r2SCAN+rVV10 run on Ga2ScNaCl6 (P2_1/c) finished: E_hull = 85 meV atom⁻¹, E_coh = 3.67 eV per atom, crystallographic density Dx = 2.84 g/cc
r2SCAN meta-GGA run on MgSr2SbO6 (R-3) finished: DOS at EF = 0.43 per eV per atom
r2SCAN meta-GGA run on FeRuIr4 (Cmc21) finished: net magnetic moment μ = 0.00 μ_B/atom
r2SCAN meta-GGA run on Ir4Ca2Ge3As (P-4m2) finished: width of the energy range where the principal components of Re ε differ in sign = 0.00 eV, mean ε2 over 800–2500 nm (interband only, no Drude term) = 35
r2SCAN meta-GGA run on Al2Cu4Ti3 (P-3m1) finished: Vzz(Al) = -0.84 ×10²¹ V/m², asymmetry parameter of the electric field gradient at Al = 0.00, size of the Al NMR quadrupolar coupling CQ = 2.97 MHz, highest nuclear quadrupole resonance frequency of aluminum = 0.890 MHz
r2SCAN meta-GGA run on In6PdSr (P4/mmm) finished: width of the energy range where the principal components of Re ε differ in sign = 0.00 eV, mean ε2 over 800–2500 nm (interband only, no Drude term) = 30
r2SCAN meta-GGA run on AlRu4Si3 (I4/mmm) finished: ε1 at 633 nm = 8.8, imaginary part of the relative permittivity at 633 nm = 7.0
r2SCAN meta-GGA run on Cu5Pd6Hf (Cmmm) finished: average Bader volume of Hf = 12.0 Å3, average Bader volume of Pd = 16.3 Å3, average Bader volume of Cu = 11.5 Å3
r2SCAN meta-GGA run on PdNiMg2 (P4/mmm) finished: ρλ along the worst axis = 15.9 ×10⁻¹⁶ Ω m²
r2SCAN meta-GGA run on Cu3Ge (Imm2) finished: plasma frequency = 7.43 eV, root-mean-square Fermi velocity = 10.2 ×10⁵ m/s, electrical resistivity times electron MFP = 9.48 ×10⁻¹⁶ Ω m², minimum plasma frequency = 7.27 eV, maximum plasma frequency = 7.61 eV, resistivity scaling figure of merit ρλ for the best axis = 8.96 ×10⁻¹⁶ Ω m²
r2SCAN meta-GGA run on GaFe8Nb3 (R3m) finished: mean Bader effective charge QB of Nb = 0.92 e, mean Bader effective charge QB of Fe = -0.34 e, mean Bader effective charge QB of Ga = -0.04 e
r2SCAN meta-GGA run on Pd2Au3In (Fddd) finished: reflectivity for light of wavelength 450 nm = 46 %, reflectivity for light of wavelength 550 nm = 54 %, reflectivity for light of wavelength 633 nm = 61 %, reflectivity for light of wavelength 650 nm = 62 %
r2SCAN meta-GGA run on Tl3Ho5 (I4/mcm) finished: formation energy from the elements = -0.42 eV per atom
r2SCAN meta-GGA run on FrLi(NH2)2 (P6222) finished: hole effective mass in the ab plane = 40 mₑ, hole effective mass along the c axis = 1.8 mₑ
r2SCAN meta-GGA run on Pt2EuSi2 (I4/mmm) finished: CIELAB lightness L* = 77, a* value = 5, CIELAB b* = 19, chroma C* = 20
r2SCAN meta-GGA run on Sn4PdLa (Cmcm) finished: size of the Pd NMR quadrupolar coupling CQ = 13.4 MHz, highest nuclear quadrupole resonance frequency of palladium = 3.93 MHz